| formula | system | theory | remark | ¹⁷O C_Q [MHz] |
|---|---|---|---|---|
| non-crystalline InGaZnO₄ formed by cooling at 270 kelvin per picosecond | O atom (bonded to 1 In, 1 Ga and 2 Zn; 2.74 Å from the defect) at an O vacancy (charge 0; the missing O was bonded to 1 Ga and 2 Zn; nearest metals Ga at 1.5 Å, Zn at 1.7 Å, Zn at 1.9 Å, Ga at 2.7 Å and Ga at 2.7 Å) | HSE06 on r²SCAN geometries | such values missed their lab check; a learned potential made the glass; includes a lasting rearrangement of the glass | 3.18 |